Simulation summary

O_i in amorphous InGaZnO4 generated with a cooling rate of 3 K/ps, at a site where it rests at charge 0 as a peroxide ion, with O bonded to Ga at 2.06 Å, In at 2.37 Å, In at 2.44 Å, and O bonded to Ga at 1.86 Å, In at 2.44 Å by DD-PBE0 (remark: a learned potential made the glass; not checked against measurements, and a related check on crystals missed; one site in one model; includes a lasting rearrangement of the glass) → trap depth Ec − Et (0/2−) 1.29 eV, trap level Et − Ev (0/2−) 2.22 eV